HSE06 hybrid DFT run on zinc-blende gallium monoarsenide (F-43m), Ta_Ga, charge +1, spin 1/2, about D2d symmetry, nucleus: Ga with 4 As at 2.45 Å, 8.02 Å from the atom with the most spin, mean of 8 alike (remark: the isotropic part lacks core polarization) finished: isotropic ⁶⁹Ga hyperfine coupling a = 4.19 MHz, axial ⁶⁹Ga hyperfine coupling b (A∥ = a + 2b) = 0.21 MHz
r²SCAN on HSE06 geometries run on wurtzite gallium mononitride, (Li_Ga + In_Ga) complex, charge 0, spin 1, about C1 symmetry, nucleus: Ga with 4 N at 1.92 to 1.94 Å, 1.94 Å from the atom with the most spin (remark: the isotropic part lacks core polarization; in a test radical the isotropic part was over 25% off the all-electron value) finished: isotropic ⁶⁹Ga hyperfine coupling a = -51.9 MHz, axial ⁶⁹Ga hyperfine coupling b (A∥ = a + 2b) = 0.91 MHz